Relaxed structures from a DFT study of CH3CH2I adsorbed on Ru(0001) precovered with 1.3 PhEt per nm²

They can include metastable forms and reference structures, such as a clean host or a free molecule. Learned potentials proposed many of the starting structures, and made any amorphous part.

A slab (C18H25IRu100), relaxed in rev-vdW-DF2 with the first 50 atoms held:
144
Lattice="13.5531 0 0 -6.7765 11.7373 0 0 0 25" pbc="T T F"
Ru 0 1.565 6
Ru 2.711 1.565 6
Ru 5.421 1.565 6
Ru 8.132 1.565 6
Ru 10.842 1.565 6
Ru -1.355 3.912 6
Ru 1.355 3.912 6
Ru 4.066 3.912 6
Ru 6.777 3.912 6
Ru 9.487 3.912 6
Ru -2.711 6.26 6
Ru 0 6.26 6
Ru 2.711 6.26 6
Ru 5.421 6.26 6
Ru 8.132 6.26 6
Ru -4.066 8.607 6
Ru -1.355 8.607 6
Ru 1.355 8.607 6
Ru 4.066 8.607 6
Ru 6.776 8.607 6
Ru -5.421 10.955 6
Ru -2.711 10.955 6
Ru 0 10.955 6
Ru 2.711 10.955 6
Ru 5.421 10.955 6
Ru 1.355 0.782 8.138
Ru 4.066 0.782 8.138
Ru 6.777 0.782 8.138
Ru 9.487 0.782 8.138
Ru 12.198 0.782 8.138
Ru 0 3.13 8.138
Ru 2.711 3.13 8.138
Ru 5.421 3.13 8.138
Ru 8.132 3.13 8.138
Ru 10.843 3.13 8.138
Ru -1.355 5.477 8.138
Ru 1.355 5.477 8.138
Ru 4.066 5.477 8.138
Ru 6.777 5.477 8.138
Ru 9.487 5.477 8.138
Ru -2.711 7.825 8.138
Ru 0 7.825 8.138
Ru 2.711 7.825 8.138
Ru 5.421 7.825 8.138
Ru 8.132 7.825 8.138
Ru -4.066 10.172 8.138
Ru -1.355 10.172 8.138
Ru 1.355 10.172 8.138
Ru 4.066 10.172 8.138
Ru 6.777 10.172 8.138
Ru 0.01 1.566 10.279
Ru 2.71 1.556 10.285
Ru 5.421 1.561 10.277
Ru 8.128 1.562 10.257
Ru 10.842 1.566 10.277
Ru -1.349 3.919 10.272
Ru 1.352 3.916 10.264
Ru 4.068 3.91 10.271
Ru 6.778 3.907 10.283
Ru 9.483 3.91 10.277
Ru -2.713 6.262 10.275
Ru -0.002 6.265 10.281
Ru 2.706 6.259 10.27
Ru 5.423 6.264 10.274
Ru 8.134 6.262 10.274
Ru -4.072 8.609 10.261
Ru -1.356 8.609 10.284
Ru 1.354 8.611 10.271
Ru 4.066 8.61 10.28
Ru 6.785 8.605 10.26
Ru 5.418 10.95 10.276
Ru -5.423 10.954 10.266
Ru -2.712 10.953 10.285
Ru 0.005 10.951 10.272
Ru 2.708 10.957 10.259
Ru 1.344 0.794 12.325
Ru 4.075 0.8 12.318
Ru 12.214 0.818 12.314
Ru -0.04 3.105 12.339
Ru 5.412 3.149 12.329
Ru 8.128 3.156 12.325
Ru 10.879 3.156 12.328
Ru 6.772 5.44 12.327
Ru 9.503 5.437 12.328
Ru -1.386 5.488 12.335
Ru 4.118 5.496 12.318
Ru -2.684 7.811 12.322
Ru -0.011 7.811 12.326
Ru 2.73 7.803 12.322
Ru 5.394 7.814 12.322
Ru -1.354 10.16 12.318
Ru 4.052 10.154 12.313
Ru 9.538 0.815 12.412
Ru 2.722 3.117 12.366
Ru 1.345 5.493 12.375
Ru 8.136 7.763 12.421
Ru 6.731 10.197 12.436
Ru 6.737 0.799 12.451
Ru 1.357 10.117 12.457
Ru -4.037 10.208 12.457
C 9.665 0.086 14.499
C 7.436 1.228 14.525
C 8.896 1.295 14.503
C 7.419 8.063 14.511
C 8.85 8.099 14.512
C 6.662 9.314 14.51
C -4.003 9.383 14.534
C 2.212 10.527 14.51
C 7.356 10.567 14.533
C 0.008 11.69 14.535
C 0.778 10.439 14.577
C -4.73 10.619 14.572
I 1.806 4.198 14.685
H 10.687 0.125 14.888
H 6.899 2.091 14.929
H 9.365 2.206 14.881
H -4.164 7.228 14.893
H 6.921 7.17 14.896
H 5.64 9.281 14.898
H 2.778 9.678 14.909
H 6.831 11.438 14.938
H 3.704 0.195 14.998
H 2.134 0.994 14.984
H -0.878 9.126 14.995
H -2.993 9.382 14.955
H -1.002 11.644 14.953
H 2.979 7.205 15.105
H 0.698 8.349 15.085
H 4.35 5.083 15.159
C 2.648 0.067 15.301
C 0.162 9.281 15.338
C 3.502 5.25 15.84
C 3.16 6.695 16.07
H 4.006 7.213 16.558
H 3.587 4.638 16.748
H 2.273 6.82 16.71
C -4.225 11.653 16.825
C 0.184 9.51 16.855
H -0.372 10.421 17.128
H -5.272 11.548 17.146
H 1.216 9.626 17.221
H -3.676 10.761 17.168
H 2.976 0.795 17.333
H -0.275 8.662 17.385

A slab (C18H25IRu100), relaxed in rev-vdW-DF2 with the first 50 atoms held:
144
Lattice="13.5531 0 0 -6.7765 11.7373 0 0 0 25" pbc="T T F"
Ru 0 1.565 6
Ru 2.711 1.565 6
Ru 5.421 1.565 6
Ru 8.132 1.565 6
Ru 10.842 1.565 6
Ru -1.355 3.912 6
Ru 1.355 3.912 6
Ru 4.066 3.912 6
Ru 6.777 3.912 6
Ru 9.487 3.912 6
Ru -2.711 6.26 6
Ru 0 6.26 6
Ru 2.711 6.26 6
Ru 5.421 6.26 6
Ru 8.132 6.26 6
Ru -4.066 8.607 6
Ru -1.355 8.607 6
Ru 1.355 8.607 6
Ru 4.066 8.607 6
Ru 6.776 8.607 6
Ru -5.421 10.955 6
Ru -2.711 10.955 6
Ru 0 10.955 6
Ru 2.711 10.955 6
Ru 5.421 10.955 6
Ru 1.355 0.782 8.138
Ru 4.066 0.782 8.138
Ru 6.777 0.782 8.138
Ru 9.487 0.782 8.138
Ru 12.198 0.782 8.138
Ru 0 3.13 8.138
Ru 2.711 3.13 8.138
Ru 5.421 3.13 8.138
Ru 8.132 3.13 8.138
Ru 10.843 3.13 8.138
Ru -1.355 5.477 8.138
Ru 1.355 5.477 8.138
Ru 4.066 5.477 8.138
Ru 6.777 5.477 8.138
Ru 9.487 5.477 8.138
Ru -2.711 7.825 8.138
Ru 0 7.825 8.138
Ru 2.711 7.825 8.138
Ru 5.421 7.825 8.138
Ru 8.132 7.825 8.138
Ru -4.066 10.172 8.138
Ru -1.355 10.172 8.138
Ru 1.355 10.172 8.138
Ru 4.066 10.172 8.138
Ru 6.777 10.172 8.138
Ru 6.775 8.607 10.245
Ru -0.002 10.955 10.246
Ru -0.001 1.565 10.261
Ru 2.71 1.566 10.287
Ru 5.419 1.559 10.28
Ru 8.133 1.566 10.276
Ru 10.846 1.561 10.293
Ru -1.351 3.908 10.266
Ru 1.353 3.908 10.273
Ru 4.062 3.914 10.281
Ru 6.778 3.914 10.274
Ru 9.484 3.908 10.279
Ru -2.713 6.266 10.261
Ru 0.002 6.255 10.282
Ru 2.713 6.26 10.266
Ru 5.426 6.261 10.28
Ru 8.124 6.267 10.283
Ru -4.063 8.612 10.256
Ru -1.35 8.604 10.276
Ru 1.353 8.6 10.276
Ru 4.067 8.606 10.266
Ru -5.418 10.952 10.273
Ru -2.709 10.959 10.29
Ru 2.706 10.959 10.289
Ru 5.42 10.952 10.282
Ru 1.36 0.814 12.331
Ru 9.523 0.782 12.347
Ru 12.2 0.805 12.33
Ru 0.018 3.121 12.336
Ru 2.71 3.13 12.342
Ru 5.408 3.165 12.332
Ru 8.1 3.153 12.331
Ru 4.033 5.448 12.331
Ru 6.752 5.439 12.343
Ru -1.318 5.5 12.313
Ru 1.359 5.473 12.339
Ru -2.7 7.801 12.32
Ru 0.003 7.769 12.347
Ru 2.698 7.783 12.322
Ru -4.065 10.182 12.334
Ru 4.065 10.186 12.345
Ru 4.013 0.804 12.358
Ru 6.785 0.829 12.416
Ru 10.853 3.111 12.371
Ru 9.499 5.478 12.357
Ru 5.379 7.795 12.414
Ru 8.158 7.821 12.366
Ru -1.386 10.148 12.367
Ru 1.379 10.151 12.368
Ru 6.779 10.209 12.37
C 6.633 7.189 14.447
C 5.427 9.337 14.42
C -1.309 11.681 14.417
C 7.928 0.069 14.462
C 7.908 7.88 14.502
C 7.906 9.323 14.479
C 0.027 9.592 14.472
C 6.676 10.065 14.516
C -1.261 10.237 14.508
C 1.244 10.359 14.512
C 6.661 0.757 14.56
C 5.374 7.891 14.553
H 4.514 0.427 14.694
I 10.044 4.258 14.708
H 6.631 6.126 14.739
H 4.518 9.894 14.705
H 8.824 0.634 14.763
H 0.08 8.532 14.759
H -4.728 9.846 14.778
H 8.759 7.361 14.948
H 3.264 7.686 14.919
H -2.111 9.703 14.939
H 6.67 11.077 14.927
H 5.663 2.608 14.99
H 4.172 6.181 15.041
H 2.133 9.909 14.96
H 7.425 2.693 15.07
H -0.957 5.141 15.145
H -2.342 7.255 15.115
C 6.562 2.054 15.327
C 4.219 7.257 15.292
C -1.796 5.302 15.839
C -2.141 6.745 16.077
H -1.29 7.268 16.549
H -1.699 4.687 16.742
H -3.014 6.864 16.738
C 6.504 1.826 16.844
C 4.323 7.447 16.811
H 5.629 1.217 17.119
H 4.336 8.515 17.078
H 7.405 1.303 17.198
H 5.247 6.992 17.2
H 3.47 6.976 17.322
H 6.432 2.784 17.381

A slab (C18H25IRu100), relaxed in rev-vdW-DF2 with the first 50 atoms held:
144
Lattice="13.5531 0 0 -6.7765 11.7373 0 0 0 25" pbc="T T F"
Ru 0 1.565 6
Ru 2.711 1.565 6
Ru 5.421 1.565 6
Ru 8.132 1.565 6
Ru 10.842 1.565 6
Ru -1.355 3.912 6
Ru 1.355 3.912 6
Ru 4.066 3.912 6
Ru 6.777 3.912 6
Ru 9.487 3.912 6
Ru -2.711 6.26 6
Ru 0 6.26 6
Ru 2.711 6.26 6
Ru 5.421 6.26 6
Ru 8.132 6.26 6
Ru -4.066 8.607 6
Ru -1.355 8.607 6
Ru 1.355 8.607 6
Ru 4.066 8.607 6
Ru 6.776 8.607 6
Ru -5.421 10.955 6
Ru -2.711 10.955 6
Ru 0 10.955 6
Ru 2.711 10.955 6
Ru 5.421 10.955 6
Ru 1.355 0.782 8.138
Ru 4.066 0.782 8.138
Ru 6.777 0.782 8.138
Ru 9.487 0.782 8.138
Ru 12.198 0.782 8.138
Ru 0 3.13 8.138
Ru 2.711 3.13 8.138
Ru 5.421 3.13 8.138
Ru 8.132 3.13 8.138
Ru 10.843 3.13 8.138
Ru -1.355 5.477 8.138
Ru 1.355 5.477 8.138
Ru 4.066 5.477 8.138
Ru 6.777 5.477 8.138
Ru 9.487 5.477 8.138
Ru -2.711 7.825 8.138
Ru 0 7.825 8.138
Ru 2.711 7.825 8.138
Ru 5.421 7.825 8.138
Ru 8.132 7.825 8.138
Ru -4.066 10.172 8.138
Ru -1.355 10.172 8.138
Ru 1.355 10.172 8.138
Ru 4.066 10.172 8.138
Ru 6.777 10.172 8.138
Ru 6.775 8.607 10.245
Ru -0.002 10.955 10.246
Ru 0 1.565 10.261
Ru 2.71 1.566 10.287
Ru 5.419 1.559 10.28
Ru 8.133 1.566 10.276
Ru 10.846 1.561 10.294
Ru -1.351 3.908 10.266
Ru 1.353 3.908 10.273
Ru 4.062 3.914 10.281
Ru 6.778 3.914 10.274
Ru 9.484 3.907 10.279
Ru -2.713 6.266 10.261
Ru 0.002 6.255 10.283
Ru 2.714 6.26 10.266
Ru 5.426 6.261 10.28
Ru 8.124 6.266 10.283
Ru -4.064 8.612 10.257
Ru -1.351 8.605 10.277
Ru 1.353 8.6 10.275
Ru 4.066 8.606 10.266
Ru -5.417 10.952 10.273
Ru -2.709 10.959 10.29
Ru 2.706 10.958 10.289
Ru 5.42 10.952 10.282
Ru 1.36 0.815 12.332
Ru 9.524 0.781 12.347
Ru 12.201 0.804 12.331
Ru 0.018 3.121 12.336
Ru 2.71 3.13 12.342
Ru 5.408 3.165 12.332
Ru 8.101 3.154 12.331
Ru 4.034 5.449 12.332
Ru 6.754 5.439 12.344
Ru -1.317 5.5 12.313
Ru 1.359 5.473 12.339
Ru -2.699 7.802 12.32
Ru 0.004 7.77 12.348
Ru 2.697 7.783 12.322
Ru -4.065 10.182 12.334
Ru 4.065 10.185 12.344
Ru 4.013 0.804 12.358
Ru 6.786 0.829 12.416
Ru 10.853 3.111 12.372
Ru 9.5 5.477 12.357
Ru 5.378 7.797 12.415
Ru 8.159 7.821 12.364
Ru -1.386 10.148 12.368
Ru 1.379 10.151 12.368
Ru 6.781 10.208 12.37
C 6.661 7.176 14.44
C 5.426 9.308 14.426
C -1.306 11.681 14.42
C 7.931 0.073 14.461
C 7.926 7.885 14.5
C 7.905 9.328 14.477
C 0.034 9.594 14.473
C 6.666 10.053 14.516
C -1.256 10.238 14.508
C 1.249 10.363 14.513
C 6.663 0.759 14.56
C 5.392 7.862 14.555
H 4.517 0.426 14.696
I 10.042 4.256 14.711
H 6.674 6.112 14.728
H 4.509 9.851 14.715
H 8.827 0.639 14.762
H 0.089 8.535 14.76
H -4.736 9.863 14.776
H 8.784 7.377 14.946
H -2.104 9.703 14.943
H 6.647 11.064 14.929
H 5.66 2.608 14.992
H 4.2 6.137 15.016
H 3.293 7.647 14.962
H 2.139 9.915 14.96
H 7.421 2.701 15.056
H -0.956 5.122 15.148
H -2.321 7.249 15.116
C 6.564 2.058 15.324
C 4.254 7.206 15.3
C -1.795 5.289 15.841
C -2.127 6.735 16.078
H -1.27 7.248 16.55
H -1.701 4.674 16.744
H -2.999 6.864 16.738
C 6.522 1.84 16.842
C 4.394 7.343 16.822
H 5.654 1.228 17.13
H 4.418 8.402 17.124
H 7.43 1.326 17.191
H 5.326 6.873 17.173
H 3.552 6.858 17.337
H 6.449 2.802 17.372

A slab (C18H25IRu100), relaxed in rev-vdW-DF2 with the first 50 atoms held:
144
Lattice="13.5531 0 0 -6.7765 11.7373 0 0 0 25" pbc="T T F"
Ru 0 1.565 6
Ru 2.711 1.565 6
Ru 5.421 1.565 6
Ru 8.132 1.565 6
Ru 10.842 1.565 6
Ru -1.355 3.912 6
Ru 1.355 3.912 6
Ru 4.066 3.912 6
Ru 6.777 3.912 6
Ru 9.487 3.912 6
Ru -2.711 6.26 6
Ru 0 6.26 6
Ru 2.711 6.26 6
Ru 5.421 6.26 6
Ru 8.132 6.26 6
Ru -4.066 8.607 6
Ru -1.355 8.607 6
Ru 1.355 8.607 6
Ru 4.066 8.607 6
Ru 6.776 8.607 6
Ru -5.421 10.955 6
Ru -2.711 10.955 6
Ru 0 10.955 6
Ru 2.711 10.955 6
Ru 5.421 10.955 6
Ru 1.355 0.782 8.138
Ru 4.066 0.782 8.138
Ru 6.777 0.782 8.138
Ru 9.487 0.782 8.138
Ru 12.198 0.782 8.138
Ru 0 3.13 8.138
Ru 2.711 3.13 8.138
Ru 5.421 3.13 8.138
Ru 8.132 3.13 8.138
Ru 10.843 3.13 8.138
Ru -1.355 5.477 8.138
Ru 1.355 5.477 8.138
Ru 4.066 5.477 8.138
Ru 6.777 5.477 8.138
Ru 9.487 5.477 8.138
Ru -2.711 7.825 8.138
Ru 0 7.825 8.138
Ru 2.711 7.825 8.138
Ru 5.421 7.825 8.138
Ru 8.132 7.825 8.138
Ru -4.066 10.172 8.138
Ru -1.355 10.172 8.138
Ru 1.355 10.172 8.138
Ru 4.066 10.172 8.138
Ru 6.777 10.172 8.138
Ru 6.775 8.606 10.246
Ru 0 10.956 10.246
Ru -0.006 1.562 10.263
Ru 2.714 1.564 10.279
Ru 5.423 1.561 10.279
Ru 8.129 1.562 10.279
Ru 10.847 1.567 10.277
Ru -1.365 3.921 10.271
Ru 1.352 3.915 10.267
Ru 4.065 3.914 10.285
Ru 6.778 3.913 10.272
Ru 9.485 3.912 10.284
Ru -2.71 6.263 10.269
Ru -0.001 6.258 10.276
Ru 2.711 6.262 10.267
Ru 5.429 6.262 10.275
Ru 8.127 6.261 10.275
Ru -4.065 8.614 10.267
Ru -1.349 8.602 10.276
Ru 1.35 8.603 10.277
Ru 4.067 8.604 10.263
Ru -5.416 10.95 10.295
Ru -2.708 10.956 10.287
Ru 2.705 10.957 10.287
Ru 5.425 10.954 10.279
Ru 4.038 0.806 12.345
Ru 12.155 0.777 12.337
Ru 2.754 3.149 12.322
Ru 10.815 3.136 12.332
Ru -0.015 3.156 12.35
Ru 5.408 3.169 12.33
Ru 8.149 3.171 12.331
Ru -1.368 5.498 12.336
Ru 1.366 5.493 12.33
Ru 4.032 5.455 12.328
Ru 9.524 5.456 12.33
Ru -2.701 7.787 12.322
Ru 2.694 7.786 12.32
Ru -4.045 10.172 12.339
Ru 4.065 10.175 12.331
Ru 1.366 0.788 12.369
Ru 6.775 0.831 12.411
Ru 9.539 0.804 12.354
Ru 6.781 5.433 12.357
Ru 0.002 7.764 12.35
Ru 5.373 7.798 12.42
Ru 8.169 7.805 12.378
Ru -1.376 10.149 12.37
Ru 1.383 10.149 12.368
Ru 6.772 10.182 12.371
C 5.575 0.039 14.443
C 8.038 0.015 14.428
C 6.719 7.027 14.412
C 7.978 7.739 14.519
C 5.471 9.148 14.46
C 7.955 9.175 14.49
C 0.009 9.609 14.479
C 6.709 9.9 14.512
C -1.236 10.329 14.513
C 1.269 10.305 14.509
C 6.814 0.781 14.554
C 5.443 7.706 14.557
H 8.971 0.534 14.707
H 4.654 0.57 14.729
I 0.375 1.981 14.695
H 6.736 5.954 14.678
H -0.002 8.55 14.772
H -4.692 9.716 14.794
H 4.558 9.685 14.761
H 4.243 5.967 14.934
H 8.845 7.218 14.932
H 5.973 2.711 14.978
H 7.739 2.667 14.99
H 3.355 7.489 15.011
H -2.112 9.844 14.952
H 2.135 9.807 14.951
H 6.689 10.886 14.98
H 3.58 2.692 15.109
C 6.839 2.097 15.295
C 4.318 7.016 15.29
H 1.65 4.274 15.442
C 1.729 3.334 16.004
C 3.121 2.784 16.11
H 3.145 1.802 16.607
H 3.76 3.473 16.695
C 6.826 1.909 16.818
C 4.504 7.043 16.813
H 1.164 3.369 16.944
H 5.926 1.363 17.141
H 5.439 6.54 17.104
H 7.705 1.337 17.152
H 4.547 8.077 17.187
H 6.838 2.881 17.332
H 3.67 6.532 17.317
